First-principles data

r2SCAN predicts that the (11-20) surface of Ta4SnC2As [P-6m2] (4.9 Å film) has a work function of 3.9 eV. PBEsol predicts that a chromium atom occupying a niobium lattice site (CrNb) in NbS [P3m1, no. 156] (1 in 18) has a substitution energy of 1.2 eV. PBEsol predicts that a (112̄0)-oriented surface of ZnCd₄SeTe₄ [R3m, no. 160] (6.7 Å film) has a surface energy of 0.3 J/m2. PBEsol gives Fe2NiPt4In [Fmmm] a magnetic moment of 0.9 μB/atom.